DFT results

Calculations on In3Ga2P2Sb3 [R3m, rhombohedral] with r2SCAN+D4 yield a mean atomic volume of 29 Å^3/atom.

Calculations on In2GaAsBi2 [Cm, monoclinic] with r²SCAN yield a mean atomic volume of 26 Å^3/atom.

With GGA-PBEsol, we obtain for Sr4SeS2Te [Pmmm] (remark: doubtful) an electron effective mass of 0.36 m_0.

Calculations on Zr2O [P-3m1, trigonal] with r²SCAN yield a mass density of 6.824 g/cm³, a mean nearest-neighbour (NN) spacing of 2.321 Å, a unit-cell parameter a of 3.275 Å, a lattice constant c of 5.199 Å and a ⟨d⟩ from the Zr site to its 3 NNs of 2.321 Å.

With Stillinger-Weber (force field), we obtain for Cd2Hg2ZnTe5 [Cm, monoclinic] (remark: without LO-TO splitting) an ω_max(Γ) of 256 1/cm.

With r²SCAN, we obtain for titanium monocarbide [P-6m2, hexagonal] (remark: without LO-TO splitting) an ω_max(Γ) of 422 1/cm.

Calculations on PbCd5S6 [R3, rhombohedral] with r²SCAN yield a lowest ω_opt(Γ) (< 0 if imaginary) of 36.71 1/cm.

With PET-OMAD-S (machine-learned potential), we obtain for Hf2RuRh [Fm-3m, cubic] a compression modulus of 188 GPa.